Simulation summary

r2SCAN with HSE06 band edges gives the Ag_{i} defect in LiNbO3-type lithium tantalate (best-case growth conditions for incorporation, μ_Ag = 0 eV with the elemental standard state as zero) (remark: a lower state may be missing; an unsure finite-size correction; the guest may have taken a host atom's site; not checked against measurements) a ΔE_f(q = +5) with the Fermi energy at the VBM of -6.14 eV and a ΔE_f(q = +4) with the Fermi energy at the VBM of -5.22 eV.

HSE06 gives the As_{Se} defect in α-germanium monoselenide (atoms exchanged with reservoirs of the pure elements) (remark: not checked against measurements) a ΔE_f(q = +1) with the Fermi energy at the VBM of 1.46 eV.

r2SCAN+rVV10 with HSE06 band edges predicts that the H_{As} defect in Al2SbAs (No. 115) (alloy with ordered site occupancies, growth conditions best suited to forming the defect, μ_H − μ_H(elemental) = -0.71 eV, μ_As − μ_As(elemental) = -1.22 eV) (remark: a lower state may be missing; not checked against measurements) has a ΔE_f(q = +2) with the Fermi energy at the VBM of 2.14 eV and a ΔE_f(q = +1) with the Fermi energy at the VBM of 2.75 eV.